First-principles data

[PET-OMat-S (machine-learned potential)] rhombohedral lanthanum aluminate, +2% biaxial strain in the (10-10) plane: strain energy = 7.848 meV/atom, mean in-plane stress σ_∥ (positive = tensile) = 6.364 GPa
[rigid-ion Morse (force field)] SnGe₃O₈ (space group C2/m, #12), +1% uniaxial strain along [100]: strain energy = 0.894 meV/atom, σ_uniaxial (tensile > 0) = 2.861 GPa
[MEAM (force field)] TiNi₄Al₅ (space group P4/mmm, #123), +1% biaxial strain in the (001) plane (remark: doubtful: it relaxed to a cell whose proportions differ from the given one's by over 8%): strain energy = 1.288 meV/atom, mean in-plane stress σ_∥ (positive = tensile) = 1.659 GPa
[GGA-PBEsol] NaSrHfNbO₆ (space group F-43m, #216), +1% biaxial strain in the (001) plane: strain energy = 3.198 meV/atom, mean in-plane stress σ_∥ (positive = tensile) = 4.156 GPa
[GGA-PBEsol] Sn6Ge5Si (space group P3m1), -0.8% biaxial strain in the (0001) plane (remark: doubtful): strain energy = 1.197 meV/atom
[GGA-PBEsol] La₂Ni₃ZnSb₄ (space group P-4m2, #115), +1% uniaxial strain along [110], other dimensions held: strain energy = 0.491 meV/atom, σ_uniaxial (tensile > 0) = 1.341 GPa
[GFN1-xTB (tight binding)] Ti₃TaC₂N₂ (space group R-3m, #166), +2.25% biaxial strain in the (10-10) plane: strain energy = 12.52 meV/atom, mean in-plane stress σ_∥ (positive = tensile) = 9.206 GPa
[GGA-PBEsol] lead iron tantalate (Pb₂FeTaO₆) (space group P4/mmm, #123), -2.4% biaxial strain in the (110) plane (remark: not the ground state; doubtful): strain energy = 10.52 meV/atom, mean in-plane stress σ_∥ (positive = tensile) = -4.849 GPa
[SevenNet-0 (machine-learned potential)] TaW4MoAs6 (space group P3m1), +0.8% uniaxial strain along [0001]: strain energy = 0.772 meV/atom, σ_uniaxial (tensile > 0) = 1.781 GPa
[PET-MAD-S 1.6 (machine-learned potential)] Nb₁₀Pb₇ (space group P-31m, #162), -0.8% biaxial strain in the (0001) plane: strain energy = 1.783 meV/atom, mean in-plane stress σ_∥ (positive = tensile) = -1.697 GPa
[PET-OMat-S (machine-learned potential)] Cr₃Ge (space group Fm-3m, #225), -0.5% biaxial strain in the (111) plane: strain energy = 0.539 meV/atom, mean in-plane stress σ_∥ (positive = tensile) = -1.323 GPa
[GGA-PBEsol] CdZnSe2 (space group P3m1), -3.6% biaxial strain in the (0001) plane: strain energy = 21.69 meV/atom, mean in-plane stress σ_∥ (positive = tensile) = -3.811 GPa
[rev-vdW-DF2] InGa₃Te₂Se₂ (space group Cm, #8), -3% uniaxial strain along [010], other dimensions held: strain energy = 6.200 meV/atom, σ_uniaxial (tensile > 0) = -2.260 GPa
[CHGNet 0.3.0 (machine-learned potential)] Sr₂LaWO₆ (space group C2/m, #12), -1% biaxial strain in the (001) plane: strain energy = 0.980 meV/atom, mean in-plane stress σ_∥ (positive = tensile) = -1.004 GPa
[MACE-MPA-0 (machine-learned potential)] RuCuAl₄ (space group P4/mmm, #123), +2.25% biaxial strain in the (001) plane: strain energy = 5.417 meV/atom, mean in-plane stress σ_∥ (positive = tensile) = 2.403 GPa
[MACE-MPA-0 (machine-learned potential)] cadmium aluminate (CdAl₂O₄) (space group Imma, #74), +3% biaxial strain in the (001) plane: strain energy = 13.72 meV/atom, mean in-plane stress σ_∥ (positive = tensile) = 6.390 GPa